First-principles data

When the conversion of adsorbed CH<sub>2</sub>CHCHCH<sub>2</sub> and adsorbed oxygen into adsorbed CH<sub>2</sub>CHCHCH and adsorbed OH on Rh(100) is calculated with harmonic transition-state theory on r2SCAN+rVV10//rev-vdW-DF2 (remark: the same calculation in rev-vdW-DF2 missed its lab check on barriers), the log₁₀(k<sub>1</sub>/s⁻¹), forward step, per site with θ = 1 for each adsorbed reactant, T = 200 °C is 1.3, the log₁₀(k<sub>1</sub>/s⁻¹), forward step, per site with θ = 1 for each adsorbed reactant, T = 300 °C is 3.2, the log₁₀(k<sub>1</sub>/s⁻¹), forward step, per site with θ = 1 for each adsorbed reactant, T = 400 °C is 4.5 and the log10 k<sub>b</sub> (s⁻¹ per site, unit coverages) at 300 °C is 3.3.
When Ta(CH<sub>3</sub>OH)(CH<sub>3</sub>O)<sub>3</sub>N(ads) → Ta(CH<sub>3</sub>O)<sub>3</sub>N(ads) + CH<sub>3</sub>OH(ads) on ε-TaN(10-11) (N termination) is calculated with harmonic transition-state theory on r2SCAN+rVV10//rev-vdW-DF2 (remark: the same calculation in rev-vdW-DF2 missed its lab check on barriers), the log10 k<sub>f</sub>(200 °C) in s⁻¹ is 11.2, the log10 k<sub>f</sub>(300 °C) in s⁻¹ is 11.8, the log10 k<sub>f</sub>(400 °C) in s⁻¹ is 12.2 and the log10 k<sub>b</sub> (s⁻¹ per site, unit coverages) at 300 °C is 3.4.
When the bond-breaking step that turns adsorbed CH<sub>3</sub>N(CH<sub>2</sub>)CHCH into adsorbed CH<sub>3</sub>N(CH)CHCH plus hydrogen adatom on Co/Si-terminated CoSi<sub>2</sub>(110) is calculated with harmonic transition-state theory on RPBE//rev-vdW-DF2, the log10 k<sub>f</sub>(200 °C) in s⁻¹ is 12.3, the log10 k<sub>f</sub>(300 °C) in s⁻¹ is 12.6, the log10 k<sub>f</sub>(400 °C) in s⁻¹ is 12.9 and the log10 k<sub>b</sub> (s⁻¹ per site, unit coverages) at 300 °C is 8.7.
When SiCl<sub>2</sub>N(CH<sub>3</sub>)<sub>2</sub>* dissociation into SiClN(CH<sub>3</sub>)<sub>2</sub>* + Cl* on ScSi(010) (Sc/Si termination, c < a < b setting) is calculated with harmonic transition-state theory on RPBE//rev-vdW-DF2 (remark: the saddle has no imaginary mode on a rigid slab), the log10 k<sub>f</sub>(200 °C) in s⁻¹ is 12.3, the log10 k<sub>f</sub>(300 °C) in s⁻¹ is 12.3, the log10 k<sub>f</sub>(400 °C) in s⁻¹ is 12.3 and the log10 k<sub>b</sub> (s⁻¹ per site, unit coverages) at 300 °C is 6.5.
We ran harmonic transition-state theory on r2SCAN+rVV10//rev-vdW-DF2 on the splitting of an acac ligand from adsorbed Ru(acac)3, giving adsorbed Ru(acac)2 and co-adsorbed acac, on the ruthenium (10-15) surface precovered with 5.9 NH per square nanometre (1.69 nm² cell, acac: acetylacetonate) (remark: the same calculation in rev-vdW-DF2 missed its lab check on clean surfaces' barriers; the layer rearranges into a higher form than its reference, and a lower one may exist; the search may have missed a lower arrangement of the layer; may be too fast, as any rise to the separated fragments isn't counted) and found that its log10 k<sub>f</sub>(200 °C) in s⁻¹ is 9.3, its log10 k<sub>f</sub>(300 °C) in s⁻¹ is 9.9, its log10 k<sub>f</sub>(400 °C) in s⁻¹ is 10.4 and its log10 of the reactive sticking coefficient at 300 °C, neglecting site blocking by the layer is 0.0.
We ran harmonic transition-state theory on RPBE//rev-vdW-DF2 on the reaction Al(dmap)(CH3)2* → Al(dmap)(CH3)* + CH3* on Al-terminated θ-CuAl2(001) precovered with 3.3 dmap per nm² (1.83 nm² cell, dmap: 1-dimethylamino-2-propoxide) (remark: the surface itself rearranges; the layer rearranges into a higher form than its reference, and a lower one may exist; the reactant is unbound in this method, so this means little) and found that its log10 k<sub>f</sub>(200 °C) in s⁻¹ is -27.1, its log10 k<sub>f</sub>(300 °C) in s⁻¹ is -20.6 and its log10 k<sub>f</sub>(400 °C) in s⁻¹ is -16.0.
When the reaction Ni(CO)4* → Ni(CO)3* + CO* on Ni-terminated δ-Ni2Si(100) (axes b < a < c) precovered with 2.9 N(CH3)2 per nm² (1.05 nm² surface supercell) is calculated with harmonic transition-state theory on r2SCAN+rVV10//rev-vdW-DF2 (remark: the same calculation in rev-vdW-DF2 missed its lab check on clean surfaces' barriers; may include the slab's own magnetism; the layer rearranges into a higher form than its reference, and a lower one may exist; an adsorbed state may be short-lived; it may split as it lands; the saddle is mainly another motion than the bond's breaking; may be too fast, as any rise to the separated fragments isn't counted), the log10 k<sub>f</sub>(200 °C) in s⁻¹ is 12.4, the log10 k<sub>f</sub>(300 °C) in s⁻¹ is 12.4 and the log10 k<sub>f</sub>(400 °C) in s⁻¹ is 12.5.
When H<sub>2</sub>(ads) → 2 H(ads) on Al-terminated Al<sub>3</sub>Ta(110), I precoverage 6.5 nm⁻² (1.4 nm² surface supercell) is calculated with harmonic transition-state theory on r2SCAN+rVV10//rev-vdW-DF2 (remark: the same calculation in rev-vdW-DF2 missed its lab check on clean surfaces' barriers; the layer has a lower arrangement that the search missed; the layer rearranges into a higher form than its reference, and a lower one may exist; the saddle is mainly another motion than the bond's breaking), the log10 k<sub>f</sub>(200 °C) in s⁻¹ is 1.3, the log10 k<sub>f</sub>(300 °C) in s⁻¹ is 2.8, the log10 k<sub>f</sub>(400 °C) in s⁻¹ is 3.9 and the log10 of the reactive sticking coefficient at 300 °C, neglecting site blocking by the layer is -9.0.
When the reaction Si<sub>3</sub>H<sub>8</sub>* → SiH<sub>3</sub>SiH<sub>2</sub>SiH<sub>2</sub>* + H* on Si-terminated MnP-type RhSi(011) (axes b < a < c) precovered with 10.1 F per nm² (1.58 nm² surface supercell) is calculated with harmonic transition-state theory on optB88-vdW//rev-vdW-DF2 (remark: the same calculation in rev-vdW-DF2 missed its lab check on clean surfaces' barriers; the surface itself rearranges; the layer rearranges into a lower form than its reference; the layer has a lower arrangement that the search missed; counts from the reactant's rearranged layer; may include a further rebuilding of the surface; a lower path, on which other bonds change too, may exist; the barrier may be too low, as DFT didn't follow the whole path; DFT didn't follow the whole path), the log10 k<sub>f</sub>(200 °C) in s⁻¹ is 9.3, the log10 k<sub>f</sub>(300 °C) in s⁻¹ is 9.9 and the log10 k<sub>f</sub>(400 °C) in s⁻¹ is 10.3.
We ran harmonic transition-state theory on rev-vdW-DF2 on the reaction Mo((CH3)3CN)2Cl2* → Mo((CH3)3CN)2Cl* + Cl* on Mo(110) precovered with 14.3 Zn per nm² (1.75 nm² cell) (remark: this method missed its lab check on clean surfaces' barriers; an adsorbed state may be short-lived; may be too fast, as any rise to the separated fragments isn't counted) and found that its log10 k<sub>f</sub>(200 °C) in s⁻¹ is 12.3, its log10 k<sub>f</sub>(300 °C) in s⁻¹ is 12.3 and its log10 k<sub>f</sub>(400 °C) in s⁻¹ is 12.3.
When the reaction IrF6* → IrF5* + F* on Al/Ir-terminated IrAl(110) precovered with 7.8 H per nm² (1.02 nm² cell) is calculated with harmonic transition-state theory on RPBE//rev-vdW-DF2 (remark: the layer rearranges into a higher form than its reference, and a lower one may exist; an adsorbed state may be short-lived; may be too fast, as any rise to the separated fragments isn't counted), the log10 k<sub>f</sub>(200 °C) in s⁻¹ is 12.4, the log10 k<sub>f</sub>(300 °C) in s⁻¹ is 12.4 and the log10 k<sub>f</sub>(400 °C) in s⁻¹ is 12.4.
We ran harmonic transition-state theory on r2SCAN+rVV10//rev-vdW-DF2 on the reaction Hf(HBr)N* → HfN* + HBr* on Hf/N-terminated HfN(100) (remark: the same calculation in rev-vdW-DF2 missed its lab check on barriers; freeing the products takes more than this barrier; a reactant or product has no intact minimum; further bonds break past the saddle) and found that its log10 k<sub>f</sub>(200 °C) in s⁻¹ is 9.4, its log10 k<sub>f</sub>(300 °C) in s⁻¹ is 10.0 and its log10 k<sub>f</sub>(400 °C) in s⁻¹ is 10.4.
We ran harmonic transition-state theory on r2SCAN+rVV10//rev-vdW-DF2 on the reaction CH2NH* → CH2N* + H* on Al-terminated NiAl(100) (remark: the same calculation in rev-vdW-DF2 missed its lab check on barriers) and found that its log10 k<sub>f</sub>(200 °C) in s⁻¹ is -5.9, its log10 k<sub>f</sub>(300 °C) in s⁻¹ is -2.5, its log10 k<sub>f</sub>(400 °C) in s⁻¹ is -0.1, its log10 k<sub>b</sub> (s⁻¹ per site, unit coverages) at 300 °C is -0.2 and its log10 of the probability of reaction per surface impingement from the gas at 300 °C is 0.0.
We ran harmonic transition-state theory on r2SCAN+rVV10//rev-vdW-DF2 on the elementary step MoO<sub>2</sub>Br<sub>2</sub>(ads) + Si(ads) → MoO<sub>2</sub>Br(ads) + SiBr(ads) on Si-terminated tetragonal MoSi<sub>2</sub>(112) at a precoverage of 16.9 Si nm⁻² (1.24 nm² surface supercell) (remark: the same calculation in rev-vdW-DF2 missed its lab check on clean surfaces' barriers; the surface itself rearranges; the layer rearranges into a lower form than its reference; the layer has a lower arrangement that the search missed; may be too fast, as any rise to the separated fragments isn't counted) and found that its log₁₀(k<sub>1</sub>/s⁻¹), forward step, per site with θ = 1 for each adsorbed reactant, T = 200 °C is 2.1, its log₁₀(k<sub>1</sub>/s⁻¹), forward step, per site with θ = 1 for each adsorbed reactant, T = 300 °C is 3.7 and its log₁₀(k<sub>1</sub>/s⁻¹), forward step, per site with θ = 1 for each adsorbed reactant, T = 400 °C is 4.9.
When the reaction Al(N(CH3)2)2* + ZrCpCl3* → Al(N(CH3)2)2Cl* + ZrCpCl2* on Al-terminated D023-ZrAl3(110) is calculated with harmonic transition-state theory on RPBE//rev-vdW-DF2, the log₁₀(k<sub>1</sub>/s⁻¹), forward step, per site with θ = 1 for each adsorbed reactant, T = 200 °C is 6.4, the log₁₀(k<sub>1</sub>/s⁻¹), forward step, per site with θ = 1 for each adsorbed reactant, T = 300 °C is 7.4, the log₁₀(k<sub>1</sub>/s⁻¹), forward step, per site with θ = 1 for each adsorbed reactant, T = 400 °C is 8.1 and the log10 k<sub>b</sub> (s⁻¹ per site, unit coverages) at 300 °C is 3.2.
When the reaction CpH* → (Cp)* + H* on Al/Cu-terminated η2-CuAl(001) (axes b < c < a) is calculated with harmonic transition-state theory on RPBE//rev-vdW-DF2, the log10 k<sub>f</sub>(200 °C) in s⁻¹ is 6.2, the log10 k<sub>f</sub>(300 °C) in s⁻¹ is 7.5, the log10 k<sub>f</sub>(400 °C) in s⁻¹ is 8.4, the log10 k<sub>b</sub> (s⁻¹ per site, unit coverages) at 300 °C is 6.5 and the log10 of the probability of reaction per surface impingement from the gas at 300 °C is -5.4.
We ran harmonic transition-state theory on r2SCAN+rVV10//rev-vdW-DF2 on SiHCl<sub>3</sub>(ads) → SiHCl<sub>2</sub>(ads) + Cl(ads) on TaSi<sub>2</sub>(10-12) (Si termination, F precoverage 15.7 nm⁻²) (1.53 nm² surface supercell) (remark: the same calculation in rev-vdW-DF2 missed its lab check on clean surfaces' barriers; the surface itself rearranges; the layer rearranges into a lower form than its reference; the layer has a lower arrangement that the search missed; counts from the reactant's rearranged layer; the top may be too high, as its layer is in a higher form than the reactant's; the search may have missed a lower arrangement of the layer; may include a further rebuilding of the surface; further bonds break past the saddle) and found that its log10 k<sub>f</sub>(200 °C) in s⁻¹ is -20.7, its log10 k<sub>f</sub>(300 °C) in s⁻¹ is -14.9 and its log10 k<sub>f</sub>(400 °C) in s⁻¹ is -10.9.
We ran harmonic transition-state theory on rev-vdW-DF2 on bond cleavage in SiH<sub>3</sub>OCH<sub>3</sub>* to yield CH<sub>3</sub>O* and SiH<sub>3</sub>* on the Si-terminated HfSi(210) slab (bulk cell with b < c < a) (remark: this method missed its lab check on barriers) and found that its log10 k<sub>f</sub>(200 °C) in s⁻¹ is 10.3, its log10 k<sub>f</sub>(300 °C) in s⁻¹ is 10.7, its log10 k<sub>f</sub>(400 °C) in s⁻¹ is 11.0, its log10 k<sub>b</sub> (s⁻¹ per site, unit coverages) at 300 °C is 8.1 and its log10 of the probability of reaction per surface impingement from the gas at 300 °C is 0.0.
We ran harmonic transition-state theory on rev-vdW-DF2 on the reaction SiH2Cl2* → SiH2Cl* + Cl* on Si-terminated PtSi(011) (axes b < a < c) precovered with 4.4 PF3 per nm² (1.58 nm² surface supercell) (remark: this method missed its lab check on clean surfaces' barriers; the layer has a lower arrangement that the search missed; the surface itself rearranges; the layer rearranges into a higher form than its reference, and a lower one may exist; the search may have missed a lower arrangement of the layer) and found that its log10 k<sub>f</sub>(200 °C) in s⁻¹ is 4.1, its log10 k<sub>f</sub>(300 °C) in s⁻¹ is 5.4, its log10 k<sub>f</sub>(400 °C) in s⁻¹ is 6.3 and its log10 of the reactive sticking coefficient at 300 °C, neglecting site blocking by the layer is -8.5.
We ran harmonic transition-state theory on rev-vdW-DF2 on the reaction Al(CH<sub>3</sub>)<sub>2</sub>Cl* → Al(CH<sub>3</sub>)Cl* + CH<sub>3</sub>* on Al/Co-terminated CoAl(110) precovered with 6.6 CO per nm² (0.91 nm² surface supercell) (remark: this method missed its lab check on clean surfaces' barriers; the saddle has no imaginary mode on a rigid slab; the layer rearranges into a higher form than its reference, and a lower one may exist; may be too fast, as any rise to the separated fragments isn't counted) and found that its log10 k<sub>f</sub>(200 °C) in s⁻¹ is 8.3, its log10 k<sub>f</sub>(300 °C) in s⁻¹ is 8.8, its log10 k<sub>f</sub>(400 °C) in s⁻¹ is 9.2 and its log10 of the reactive sticking coefficient at 300 °C, neglecting site blocking by the layer is -0.9.
When the elementary step NH<sub>3</sub>* → NH<sub>2</sub>* + H* on O-covered Ir(111) with 9.7 preadsorbed O atoms per nm² (1.03 nm² surface supercell) is calculated with harmonic transition-state theory on RPBE//rev-vdW-DF2 (remark: the layer rearranges into a higher form than its reference, and a lower one may exist; the barrier may be too high, as the path starts above the reactants' lowest state; the search may have missed a lower arrangement of the layer), the log10 k<sub>f</sub>(200 °C) in s⁻¹ is -6.1, the log10 k<sub>f</sub>(300 °C) in s⁻¹ is -2.8, the log10 k<sub>f</sub>(400 °C) in s⁻¹ is -0.4 and the log10 k<sub>b</sub> (s⁻¹ per site, unit coverages) at 300 °C is 11.3.
We ran harmonic transition-state theory on r2SCAN+rVV10//rev-vdW-DF2 on the formation of 2 carbon adatoms from surface-bound C2 on the Si-terminated (110) facet of Mo<sub>5</sub>Si<sub>3</sub> (remark: the same calculation in rev-vdW-DF2 missed its lab check on barriers) and found that its log10 k<sub>f</sub>(200 °C) in s⁻¹ is -6.8, its log10 k<sub>f</sub>(300 °C) in s⁻¹ is -3.4, its log10 k<sub>f</sub>(400 °C) in s⁻¹ is -1.0 and its log10 k<sub>b</sub> (s⁻¹ per site, unit coverages) at 300 °C is -3.2.
When the reaction AlH(CH3)2* → Al(CH3)2* + H* on Al-terminated γ-TiAl(110) precovered with 7.3 Br per nm² (1.37 nm² surface supercell) is calculated with harmonic transition-state theory on rev-vdW-DF2 (remark: this method missed its lab check on clean surfaces' barriers; the surface itself rearranges; the layer has a lower arrangement that the search missed; the barrier may be too high, as the path starts above the reactants' lowest state; the saddle has no imaginary mode on a rigid slab; may include a further rebuilding of the surface), the log10 k<sub>f</sub>(200 °C) in s⁻¹ is 2.8, the log10 k<sub>f</sub>(300 °C) in s⁻¹ is 4.5 and the log10 k<sub>f</sub>(400 °C) in s⁻¹ is 5.6.
When H<sub>2</sub>(ads) → 2 H(ads) on Si-terminated NiSi<sub>2</sub>(111), Cl precoverage 9.5 nm⁻² (1.15 nm² surface supercell) is calculated with harmonic transition-state theory on optB88-vdW//rev-vdW-DF2 (remark: the same calculation in rev-vdW-DF2 missed its lab check on clean surfaces' barriers; the surface itself rearranges; DFT didn't follow the whole path), the log10 k<sub>f</sub>(200 °C) in s⁻¹ is -1.3, the log10 k<sub>f</sub>(300 °C) in s⁻¹ is 0.6, the log10 k<sub>f</sub>(400 °C) in s⁻¹ is 1.9, the log10 k<sub>b</sub> (s⁻¹ per site, unit coverages) at 300 °C is 3.1 and the log10 of the reactive sticking coefficient at 300 °C, neglecting site blocking by the layer is -11.0.
When the reaction Si2H6* → 2 SiH3* on Co/Si-terminated CoSi(100) precovered with 1.3 iPr-amd per nm² (1.56 nm² cell, iPr-amd: N,N'-diisopropylacetamidinate) is calculated with harmonic transition-state theory on optB88-vdW//rev-vdW-DF2 (remark: the same calculation in rev-vdW-DF2 missed its lab check on clean surfaces' barriers; it may split as it lands; the barrier may be too high, as the path starts above the reactants' lowest state), the log10 k<sub>f</sub>(200 °C) in s⁻¹ is 0.3, the log10 k<sub>f</sub>(300 °C) in s⁻¹ is 2.5 and the log10 k<sub>f</sub>(400 °C) in s⁻¹ is 4.1.
We ran harmonic transition-state theory on optB88-vdW//rev-vdW-DF2 on NH* + * → H* + N* on Pt(111), with * a surface site (remark: the same calculation in rev-vdW-DF2 missed its lab check on barriers) and found that its log10 k<sub>f</sub>(200 °C) in s⁻¹ is 0.5, its log10 k<sub>f</sub>(300 °C) in s⁻¹ is 2.8, its log10 k<sub>f</sub>(400 °C) in s⁻¹ is 4.4 and its log10 k<sub>b</sub> (s⁻¹ per site, unit coverages) at 300 °C is 4.8.
When the Al(C<sub>2</sub>H<sub>5</sub>)F<sub>2</sub>* fragmentation step giving AlF<sub>2</sub>* + C<sub>2</sub>H<sub>5</sub>* on a RuAl(110) slab with an Al/Ru mixed termination is calculated with harmonic transition-state theory on rev-vdW-DF2 (remark: this method missed its lab check on barriers), the log10 k<sub>f</sub>(200 °C) in s⁻¹ is 12.4, the log10 k<sub>f</sub>(300 °C) in s⁻¹ is 12.5, the log10 k<sub>f</sub>(400 °C) in s⁻¹ is 12.5, the log10 k<sub>b</sub> (s⁻¹ per site, unit coverages) at 300 °C is 10.1 and the log10 of the probability of reaction per surface impingement from the gas at 300 °C is 0.0.
When the decomposition of surface-bound SiBrI<sub>2</sub> to surface-bound SiI<sub>2</sub> and Br on Si-terminated ZrSi<sub>2</sub>(021) (c < a < b) is calculated with harmonic transition-state theory on optB88-vdW//rev-vdW-DF2 (remark: the same calculation in rev-vdW-DF2 missed its lab check on barriers), the log10 k<sub>f</sub>(200 °C) in s⁻¹ is 8.1, the log10 k<sub>f</sub>(300 °C) in s⁻¹ is 8.9, the log10 k<sub>f</sub>(400 °C) in s⁻¹ is 9.5 and the log10 k<sub>b</sub> (s⁻¹ per site, unit coverages) at 300 °C is 2.2.
When the reaction H2* → 2 H* on Si-terminated tetragonal WSi2(112) precovered with 4.8 CH per nm² (1.24 nm² surface supercell) is calculated with harmonic transition-state theory on RPBE//rev-vdW-DF2 (remark: the surface itself rearranges), the log10 k<sub>f</sub>(200 °C) in s⁻¹ is 2.5, the log10 k<sub>f</sub>(300 °C) in s⁻¹ is 3.8, the log10 k<sub>f</sub>(400 °C) in s⁻¹ is 4.7, the log10 k<sub>b</sub> (s⁻¹ per site, unit coverages) at 300 °C is -3.9 and the log10 of the reactive sticking coefficient at 300 °C, neglecting site blocking by the layer is -8.6.
When the reaction Al(CH2CHCH2)(C2H5)2* → Al(C2H5)2* + CH2CHCH2* on Al-terminated Ni2Al3(10-11) is calculated with harmonic transition-state theory on RPBE//rev-vdW-DF2, the log10 k<sub>f</sub>(200 °C) in s⁻¹ is 12.9, the log10 k<sub>f</sub>(300 °C) in s⁻¹ is 12.9, the log10 k<sub>f</sub>(400 °C) in s⁻¹ is 12.9, the log10 k<sub>b</sub> (s⁻¹ per site, unit coverages) at 300 °C is 7.6 and the log10 of the probability of reaction per surface impingement from the gas at 300 °C is 0.0.
We ran harmonic transition-state theory on rev-vdW-DF2 on SiH<sub>3</sub>OC(CH<sub>3</sub>)(CHC(CH<sub>3</sub>)(O))(ads) → acac(ads) + SiH<sub>3</sub>(ads) on NiSi(010) with Ni/Si termination (axes b < a < c) (acac: acetylacetonate) (remark: this method missed its lab check on barriers; a lower, chelated state may have been missed) and found that its log10 k<sub>f</sub>(200 °C) in s⁻¹ is 6.2, its log10 k<sub>f</sub>(300 °C) in s⁻¹ is 7.6 and its log10 k<sub>f</sub>(400 °C) in s⁻¹ is 8.6.
When the reaction TiCpCl3* → TiCl3* + (Cp)* on Al-terminated Al3Ti(110) precovered with 17.1 H per nm² (1.4 nm² cell) is calculated with harmonic transition-state theory on RPBE//rev-vdW-DF2 (remark: the layer rearranges into a higher form than its reference, and a lower one may exist; the search may have missed a lower arrangement of the layer; the path may rise further; only an estimate, as no saddle converged; may be too fast, as any rise to the separated fragments isn't counted; the reactant is unbound in this method, so this means little), the log10 k<sub>f</sub>(200 °C) in s⁻¹ is -3.1, the log10 k<sub>f</sub>(300 °C) in s⁻¹ is -0.3 and the log10 k<sub>f</sub>(400 °C) in s⁻¹ is 1.6.